Compound; Symmetry; Case; Theory; Remark; Result
NbRh; Pm-3m, no. 221; -; MACE-MPA-0 (machine-learned potential); -; formation energy per atom -0.19 eV per atom
FeNi2Te4; C2/m, no. 12; (001) in-plane biaxial strain of +2%; rMS-RPBEl; -; theoretical band gap 0.00 eV
PtI2Br2; P2/m, no. 10; -; LDA (VWN); -; DOS near EF (about ±0.2 eV) 0.668 states/eV per atom
ZrTiGe2O8; Immm, no. 71; at 2.5 GPa; PET-OMat-S (machine-learned potential); -; average volume per atom 10.7 Å³/atom
Hf2GaN; P63/mmc, no. 194; -; HSE06; -; theoretical band gap 0.00 eV
Ba2BN2Cl; R-3m; -; r2SCAN; -; theoretical minimum direct band gap 3.303 eV
YInF6; Fm-3m; -; PBEsol; -; formation energy per atom -3.30 eV per atom
Cd4SSe3; Pm; +1.6% biaxial strain in the (001) plane; revTPSS; -; average volume per atom 28.6 Å³/atom
ZrAuIn; P63mc, no. 186; -; PBEsol; -; "DOS near EF (about ±0.2 eV) 0.321 states/eV per atom; arithmetic mean of the Voigt and Reuss shear moduli 54.09 GPa; Young's modulus E in the Hill approximation 139.9 GPa; elastic modulus C11 217.7 GPa; elastic modulus C12 112.5 GPa; elastic modulus C13 71.19 GPa"
Fr2WOCl5; I4mm, no. 107; (001) in-plane biaxial strain of +2%; HSE06; -; "strain energy Es 1.150 meV per atom; mean biaxial stress (tension positive) 0.221 GPa"
V2S5; P21/m, no. 11; -; r2SCAN; doubtful: it includes the strain energy of another functional's geometry; formation energy per atom -0.67 eV per atom
Cr2WRh9; P-3m1, no. 164; -; PBEsol; -; compression modulus 285 GPa